Calculated properties

Compound  Case  Functional  Remark  Result
amorphous InGaZnO4 of low density (5.53 g/cm³)  O atom (bonded to 2 Ga at 1.79 to 1.80 Å), defect-free, quenched sample 3  r²SCAN  such values missed their lab check; a learned potential made the glass  quadrupole coupling C_Q of ¹⁷O -6.27 MHz; field-gradient asymmetry η 0.42
gallium zinc oxide (amorphous, 2 Ga per 1 Zn)  O atom (bonded to 2 Ga and 1 Zn; 2.34 Å from the defect) at an O vacancy holding one H (charge -1; as H on metal; the missing O was bonded to 3 Ga; nearest metals Ga at 1.9 Å, Ga at 1.9 Å, Ga at 2.3 Å, Zn at 3.2 Å and Ga at 3.3 Å)  HSE06 on r2SCAN geometries  such values missed their lab check; a learned potential made the glass; metals trap two of the electrons, and in HSE06 such forms are almost never as stable as charge +1; the sign means little, as η is near 1  quadrupole coupling C_Q of ¹⁷O 4.12 MHz